Cd5Te4S in R3m | G0W0 with spin-orbit coupling | computed E$_{gap}$: 1.1 eV
LaBO3 in Pnma, temperature: 300, grain: 20 | Boltzmann equation in PET-MAD, on a structure that the potential relaxed and DFT didn't | Tr(κ$_L$)/3 at 300 K (BTE, ML interatomic potential): 3.36 W/(m K) | κ$_L$ along the highest-κ$_L$ direction (BTE, MLIP, 300 K): 3.64 W/(m K) | lowest directional lattice thermal conductivity at 300 K from the Boltzmann transport equation with a machine-learning interatomic potential: 3.06 W/(m K) | ratio of maximum to minimum directional lattice thermal conductivity at 300 K from the Boltzmann transport equation with a machine learning interatomic potential: 1.19 | directionally averaged lattice thermal conductivity κ$_L$ of the isotopically pure crystal at 300 K from the phonon BTE with an ML potential: 3.57 W/(m K) | average phonon linewidth-to-frequency ratio at 300 K from the Boltzmann transport equation with a machine-learned interatomic potential: 2.52 %
Ba3TaNb5Si4O26 in Cm | r²SCAN with the gap of HSE06, with independent particles | extinction coefficient k of the film at 193 nm: 1.14 | index of refraction of the film at 193 nm: 2.18
MgPo in R-3m, temperature: 300 | r²SCAN+rVV10 | κ$_L$ along the highest-κ direction at 300 K (r2SCAN, BTE): 1.86 W/(m K) | isotope-pure κ$_{ph}$ at T = 300 K, averaged over directions (BTE, r2SCAN): 1.67 W/(m K) | proportion of heat-carrying phonon scattering due to four-phonon interactions in an r2SCAN BTE calculation at 300 K: 13.9 % | phonon MFP at 50% of cumulative κ$_L$ at 300 K from the Boltzmann transport equation with r2SCAN: 13.8 nm | a-axis lattice thermal conductivity at 300 K (r2SCAN, phonon BTE): 1.57 W/(m K) | b-axis κ$_l$ at T = 300 K obtained by solving the BTE with the r²SCAN functional: 1.57 W/(m K)
chalcopyrite AgGaTe$_2$, (2 1 1) surface plane | r²SCAN+rVV10 | surface energy σ: 0.5 J m⁻²
triclinic GeTe$_2$S$_8$O$_{18}$F$_6$ in P$\bar{1}$, #2 | HSE06+D3 | computed minimum direct band gap: 2.15 eV | calculated density: 2.88 g/cm³
elpasolite Cs$_2$NaYF$_6$ | r²SCAN | net magnetization: 0.0 μB/atom
LaSbSiO6 in P312, temperature: 300 | Boltzmann equation in PET-MAD, on a structure that the potential relaxed and DFT didn't | Tr(κ$_L$)/3 at 300 K (BTE, ML interatomic potential): 8.98 W/(m K) | κ$_L$ along the highest-κ$_L$ direction (BTE, MLIP, 300 K): 9.17 W/(m K) | lowest directional lattice thermal conductivity at 300 K from the Boltzmann transport equation with a machine-learning interatomic potential: 8.60 W/(m K) | ratio of maximum to minimum directional lattice thermal conductivity at 300 K from the Boltzmann transport equation with a machine learning interatomic potential: 1.07 | directionally averaged lattice thermal conductivity κ$_L$ of the isotopically pure crystal at 300 K from the phonon BTE with an ML potential: 9.00 W/(m K) | average phonon linewidth-to-frequency ratio at 300 K from the Boltzmann transport equation with a machine-learned interatomic potential: 1.13 %
monoclinic PuO$_3$ in C2/c, #15 | Meep, on r²SCAN with the gap of HSE06 | WGP ER (λ = 248 nm): 15.4 dB | transmittance of the wire-grid polariser at a wavelength of 248 nm: 59 %
monoclinic Tl$_2$CuAsO$_4$ in P2$_1$/c, #14 | r²SCAN+U | volume per atom: 17 Å³/atom
β-Ba$_2$TiO$_4$, (0 0 1) surface plane | r²SCAN | surface energy σ: 0.7 J m⁻²
cubic MgNi$_2$Sn in Fm$\bar{3}$m, #225 | r²SCAN | shear modulus G: 55 GPa | Young's modulus of elasticity: 145 GPa
BaIr2P2 in I4/mmm | r²SCAN, with independent particles | extinction coefficient k of the film at 193 nm: 1.70 | index of refraction of the film at 193 nm: 1.87 | film thickness required to reach an optical density of 3 at 193 nm: 63 nm
delafossite CuScO$_2$ in R$\bar{3}$m, #166, temperature: 300 | r²SCAN | c-axis lattice thermal conductivity at 300 K from the Boltzmann transport equation with r2SCAN: 29.34 W/(m K)
monoclinic Mo$_2$SiTeSe$_5$ in P2, #3 | r²SCAN+rVV10 | formation energy from the elements: -0.6 eV/atom
cubic Ca$_6$CBi$_2$O in Fm$\bar{3}$m, #225 | Meep, on r²SCAN with the gap of HSE06 | WGP ER (λ = 365 nm): 33.2 dB | transmittance of the wire-grid polariser at a wavelength of 365 nm: 64 %
rhombohedral BaSO$_3$ in R3m, #160 | r²SCAN | clamped-ion permittivity ε$_∞$ computed with the r2SCAN functional: 3.04
tetragonal Cu$_2$ZnGe$_5$P$_8$ in P$\bar{4}$, #81, temperature: 300 | r²SCAN+rVV10 | κ$_L$ along the highest-κ direction at 300 K (r2SCAN, BTE): 41.75 W/(m K) | isotope-pure κ$_{ph}$ at T = 300 K, averaged over directions (BTE, r2SCAN): 44.69 W/(m K) | proportion of heat-carrying phonon scattering due to four-phonon interactions in an r2SCAN BTE calculation at 300 K: 10.0 % | phonon MFP at 50% of cumulative κ$_L$ at 300 K from the Boltzmann transport equation with r2SCAN: 352.8 nm | a-axis lattice thermal conductivity at 300 K (r2SCAN, phonon BTE): 41.75 W/(m K) | b-axis κ$_l$ at T = 300 K obtained by solving the BTE with the r²SCAN functional: 41.75 W/(m K)
rhombohedral LaSn$_6$Ru$_3$IrTe$_6$ in R$\bar{3}$, #148 | r²SCAN | formation energy from the elements: -0.5 eV/atom
monoclinic Na$_3$Li$_2$Cu$_3$Ti$_4$O$_{12}$ in C2/m, #12 | r²SCAN+U, of the electrons alone, at long wavelengths | birefringence magnitude: 0.302 | RI: 2.225
monoclinic CuAuWTe$_4$ in P2$_1$/m, #11 | r²SCAN | compression modulus: 18 GPa
rhombohedral LaCo$_4$Sn$_3$Sb$_9$ in R3, #146, temperature: 300, bands: hse06, carriers: electrons, doping: 19 | perturbation theory (r²SCAN) | clamped-ion permittivity ε$_∞$ used for AMSET transport calculations: 33.4
MgCrP2O7 in P-1, temperature: 600 | Boltzmann equation in the hybrid HSE06 | HSE06-BTE average phonon linewidth normalized by frequency at 600 K: 4.52 % | off-diagonal share of the lattice thermal conductivity at 600 K in an HSE06 BTE calculation: 30.39 %
orthorhombic BaLa$_2$O$_4$ in Pnma, #62, temperature: 300 | r²SCAN | κ$_L$ along the highest-κ direction at 300 K (r2SCAN, BTE): 2.90 W/(m K) | isotope-pure κ$_{ph}$ at T = 300 K, averaged over directions (BTE, r2SCAN): 1.93 W/(m K) | proportion of heat-carrying phonon scattering due to four-phonon interactions in an r2SCAN BTE calculation at 300 K: 15.0 % | phonon MFP at 50% of cumulative κ$_L$ at 300 K from the Boltzmann transport equation with r2SCAN: 12.1 nm | a-axis lattice thermal conductivity at 300 K (r2SCAN, phonon BTE): 1.55 W/(m K) | b-axis κ$_l$ at T = 300 K obtained by solving the BTE with the r²SCAN functional: 2.90 W/(m K)